When Np4As3P (Im-3m) is calculated with LDA+SOC, the D(E) averaged from about 0.4 eV below to about 0.4 eV above E_F is 2.442 states/eV per atom, the maximum site-projected spin moment is 3.181 μB and the maximum absolute site-resolved orbital moment m_orb is 2.545 μB.

When ZrAg2Rb2Se2Te2 (C2) is calculated with HSE03, the calculated width of the largest electronic gap close to E_F is 2.217 eV and the calculated energy of the lowest unoccupied state relative to the highest occupied state is 2.217 eV.

We ran optB88-vdW on Au_{Pt} in Pt4LaCa (F-43m) (1 out of 16) and found that its D(E) averaged from about 0.4 eV below to about 0.4 eV above E_F is 0.556 states/eV per atom.

When V_{C}^{0} (site 1 of 3) in Ti3Nb2C5 (R-3m) (40-atom cell, μ_i = μ_i(pure element)) is calculated with DFT (r2SCAN), the defect formation enthalpy ΔH_f is 1.0 eV.

In experiments on undoped LiNbO3 (R3c), the band gap is 4.0 eV (approximate). We ran hybrid DFT (HSE06) on Te substituting for Nb in ferroelectric LiNbO3 (R3c) (7.14% Te) and found that its calculated width of the largest electronic gap close to E_F is 2.813 eV, its calculated energy of the lowest unoccupied state relative to the highest occupied state is 1.004 eV, its total spin magnetic moment of the cell is 1 μB and its maximum site-projected spin moment is 0.161 μB.

We ran hybrid DFT (HSE06) on O_{N} (site 2 of 4) in W4NbCN4 (P3m1) (1 out of 16) and found that its substitutional energy is -0.7 eV.

We ran DFT (r2SCAN) on Cl substituting for B in PdNi2B (Cmcm) (1 in 6) and found that its substitutional energy is 2.9 eV.

We ran hybrid DFT (HSE06) on TiHf5N5 (C2/m) and found that its D(E) averaged from about 0.4 eV below to about 0.4 eV above E_F is 0.318 states/eV per atom.

When a neutral H interstitial in Ba4Mg5La (P4/mmm) (40-atom cell) is calculated with DFT (PBEsol), the D(E) averaged from about 0.4 eV below to about 0.4 eV above E_F is 0.963 states/eV per atom.

When TiZr5N (Cm) is calculated with PET-OMat-S (machine-learned potential), the formation enthalpy is -0.5 eV/atom.

We ran PET-OMat-S (machine-learned potential) on the (11-20) surface of FeNiGe (P63/mmc) (8.0 Å film) (remark: not the ground state) and found that its surface energy is 1.2 J m-2.

We ran HSE12s on Bi_{Sb} in Pd2LaBaSb2 (P-3m1) (1 out of 8) (remark: doubtful) and found that its D(E) averaged from about 0.4 eV below to about 0.4 eV above E_F is 0.297 states/eV per atom.

When W_{Ru} (site 1 of 3) in Ru2Ge3 (P-4c2) (1 out of 16) is calculated with DFT (r2SCAN), the substitutional energy is 2.6 eV.

When Ca_{Ag}^{0} in Zn4AgCa (F-43m) (24-atom cell, μ_i = μ_i(pure element)) is calculated with LDA+SOC (remark: doubtful), the defect formation enthalpy ΔH_f is -0.4 eV.

When a (110) slab of L21 CuNi2Sb (8.3 Å thin film) is calculated with hybrid DFT (HSE06) (remark: doubtful: it includes the strain energy of another functional's geometry), the surface energy is 1.2 J m-2.

When a (010) slab of AlCoMnB2 (Amm2) (7.2 Å thin film) is calculated with DFT (PBEsol), the D(E) averaged from about 0.2 eV below to about 0.2 eV above E_F is 0.658 states/eV per atom, the spin polarization near E_F is -5.41 % and the maximum site-projected spin moment is 2.219 μB.